Simulation summary

Crystal & Space group & System & Method & Remark & Density of states within about 0.2 eV of the Fermi energy [states/eV per atom] \\
\hline
In & I4/mmm & (100) surface, 10.1 Å film & rev-vdW-DF2 & doubtful & 0.590 \\